crystal, space group, method, remark, conduction-band effective mass [m₀]
Pb4F4I3Br, I4mm, r2SCAN+rVV10, -, 0.39
Au2ZnSiS2Se2, "C2, monoclinic", PBEsol, -, 0.18
LiSb3O4Br2, "Amm2, orthorhombic", r²SCAN, -, 0.57
BaHfSiO5, C2/c, optB86b-vdW+U, -, 0.80
Sn4S2TeSe, "Pm, monoclinic", SCAN+rVV10, -, 0.34
AgZrPO5, "C2/c, monoclinic", HLE16, doubtful, 1.53
LiGeP, "R3m, rhombohedral", LDA, doubtful: the gap is so narrow that the bands may be inverted, 0.29
Lu2ZnTiO6, R-3, LDA, doubtful, 1.92
Cs4ZnSb2, R-3m, PBEsol, -, 0.26
cesium tantalate, "Cmmm, orthorhombic", PBEsol, -, 0.46
CdZn5S4Se2, P3m1, r²SCAN, -, 0.17
scandium niobate, "C2/m, monoclinic", PBEsol, -, 0.99
LiAgGa2S4, "I-4, tetragonal", r2SCAN+SOC, -, 0.26
Al4SeS3, "Cm, monoclinic", HSE06+D3(BJ), doubtful, 0.42
NbIrPb, F-43m, LDA, -, 0.23
Al4PAs2Sb, "P-42m, tetragonal", vdW-DF3-opt2, -, 0.18
TiGeSi2O8, "Immm, orthorhombic", TASK, -, 1.38
CaCu2SiSe4, "I-42m, tetragonal", HSEsol, -, 0.18
Mg3Zn3S5Se, "P3m1, trigonal", LDA, -, 0.18
BeZn3S3Se, R3m, r²SCAN, -, 0.26
Na2LiSb, F-43m, PBEsol, -, 0.26
Lu7InO12, "Pm, monoclinic", PBEsol, -, 0.56
BaCa8P6, "R-3, rhombohedral", r²SCAN, -, 0.78
lithium tetraselenophosphate, "P-43m, cubic", SCAN+rVV10, -, 0.67
CuCNSe, "P63mc, hexagonal", TASK, doubtful, 1.05
Sc5Al3N8, P4mm, r2SCAN+D3(BJ)-ATM, doubtful, 0.27
LiNiBr4, I-4, PBEsol, not the ground state, 1.81
Na2SnTeO6, "R3, rhombohedral", PBEsol, -, 0.40
In5AlP6, "P3m1, trigonal", r²SCAN, -, 0.11
Al2S2Te, "I41md, tetragonal", WC, -, 0.37
MgPb2SnTe4, "C2/m, monoclinic", PBEsol, -, 0.19
FeOsC8O8, "C2/m, monoclinic", r2SCAN+rVV10, doubtful, 4.49